Computed values

compound & space group & system & functional & remark & result \\
\hline
Al$_{5}$Mo & #167 & - & r2SCAN + defect scattering theory & not checked against measurements; this defect holds the excess only below a site fraction of about 9e-06 at 400 °C; may not be converged with the cell's size & residual resistivity per atomic per cent of excess Mo, compensated by vacant 18e Al sites, infinite-dilution limit 69.0 μΩ-cm \\
elementary step SiHCl$_{3}$* → SiHCl$_{2}$* + Cl* on the Ni-terminated (100) surface of δ-Ni$_{2}$Si (axes b < a < c) & - & - & rev-vdW-DF2 & it probably has a faster way to split & d(Si–Cl) at the transition state for the bond being cleaved 2.37 angstrom; magnitude of the imaginary frequency at the transition state in the rigid-slab approximation 15 cm^-1; net adsorbate charge at the transition state from Bader analysis -0.27 e; ΔZPE‡ (forward) 0.00 eV \\
gaseous ZrCl3Br & - & name: bromotrichlorozirconium & ωB97M-V//ωB97X-D3(BJ) & - & Br 4p character of the orbital vacated on vertical ionization 81 %; Cl 3p character of the orbital vacated on vertical ionization 16 %; RMS radius of the orbital vacated by vertical ionization 1.9 angstrom \\
amorphous In-Ga-Zn oxide (In:Ga:Zn = 3:1:1) & - & O atom (bonded to 2 In and 1 Ga; 2.84 Å from the defect) at an O vacancy holding two H (charge 0; as two H on metals; the missing O was bonded to 1 In and 3 Zn; nearest metals Zn at 1.9 Å, Zn at 2.1 Å, In at 2.1 Å, Zn at 2.8 Å and Zn at 3.3 Å) & DFT (r2SCAN) & such values missed their lab check; a learned potential made the glass & ¹⁷O C_Q 3.12 MHz; η$_{Q}$ 0.66 \\
Ruddlesden-Popper phase Ba$_{3}$Zr$_{2}$O$_{7}$ & - & (001) film at -2% biaxial strain, space group Ccce & HSE06 on r2SCAN+rVV10 geometries & not checked against measurements & theoretical E$_{gap}$ 5.01 eV \\
Cu & Fm-3m & cleavage on the (110) plane, cut between atomic planes 1.26 Å apart & r2SCAN+rVV10 on r2SCAN geometries & not checked against measurements & work of cleavage into two relaxed (1×1) surfaces 4.26 J m-2; rigid W$_{sep}$ (both faces together, unrelaxed) 4.38 J m-2; peak cohesive stress in unrelaxed cleavage, approximated by the stress at r2SCAN's peak-stress opening 24.3 GPa \\
bare Mo(110) & - & N atom (bonded to 2 C and Si, and to Mo of the surface) of intact adsorbed SiMe3(NMe2), coverage 0.89 per nm² & r2SCAN on r2SCAN+rVV10 geometries & at best metastable, as a reacted form is lower & Bader atomic charge q(N) in the electronic ground state -1.46 e; Bader charge on N in the core-hole state, including the charge of the hole -1.32 e; adsorbate Bader electron gain in the core-hole state (overstates charge transfer) 0.43 \\
oxygen vacancy near the a-SiO$_{2}$/a-InGaZnO$_{4}$ interface & - & a-InGaZnO$_{4}$ side of interface 1, d = 2.2 Å & HISS & one site in one model; one charge is only metastable; the glass itself may hold the carrier; a lower structure may be missing; the same calculation in HSE06 missed its lab check & Fermi level above the amorphous InGaZnO$_{4}$ VBM at which charge states +2 and +1 have equal formation energy 3.95 eV \\
diamond cubic Si & Fd-3m & B on Si's site next to interstitial C, charge 0, C2v symmetry, local vibrational mode: the 3rd highest of 4, an asymmetric Si-B-Si stretch & DFT (r2SCAN) & - & harmonic vibrational frequency shift on substituting ¹⁰B for the defect's ¹¹B 25.9 cm^-1 \\
adsorbed CF$_{3}$COOH on the hydroxylated (-111) surface of monoclinic ZrO$_{2}$, with 4.5 bridging OH groups per nm² & - & 0.75 intact molecules per nm² & r2SCAN+rVV10 & at best metastable, as a reacted form is lower in r2SCAN+rVV10; a bond of the surface opens & substrate deformation energy E$_{def}$,sub 1.67 eV; adsorbate strain energy (distortion/interaction analysis) 1.92 eV; interaction energy between the distorted adsorbate and distorted surface -5.16 eV; nonlocal vdW term of the adsorption energy -0.45 eV \\
low-density a-InGaZnO$_{4}$ (ρ = 4.75 g/cm³) & - & O atom (bonded to 1 In, 1 Ga and 1 Zn; to 1 In and 2 Ga without the defect; 3.78 Å from the defect) at interstitial H (charge -1; as a hydroxyl; nearest metals Zn at 2.3 Å, Ga at 2.3 Å, In at 2.6 Å, In at 2.8 Å and In at 2.8 Å) & LAK on r2SCAN geometries & such values missed their lab check; a learned potential made the glass; it may ionize in a larger cell; metals trap two of the electrons, and in HSE06 such forms are almost never as stable as charge +1; includes a lasting rearrangement of the glass & ¹⁷O C_Q 4.70 MHz \\
amorphous 5:1:6 indium-gallium-zinc oxide & - & O atom (neighbours Zn at 1.95 Å (which has 4 O), Zn at 2.03 Å (4 O), Zn at 2.10 Å (4 O), In at 2.12 Å (4 O); 2.12 Å from the defect) at an O vacancy (charge +2; the missing O was bonded to 2 In and 2 Zn; nearest metals Zn at 2.0 Å, Zn at 2.4 Å, In at 2.4 Å, In at 2.7 Å and Zn at 3.0 Å), 1 eV broadening, energies calibrated against the measured ZnO peak & LAK with a full core hole on r2SCAN geometries & not checked against measurements; a learned potential made the glass & O K-edge absorption intensity at the top of peak 1 of 4 (as a cross section) 0.76 Mb; O K-edge XAS intensity at the top of peak 2 of 4 (as a cross section) 0.87 Mb; photoabsorption cross-section σ at the 3rd of 4 O K-edge peaks 0.75 Mb; O K-edge absorption cross section at the 4th of 4 peaks 0.54 Mb \\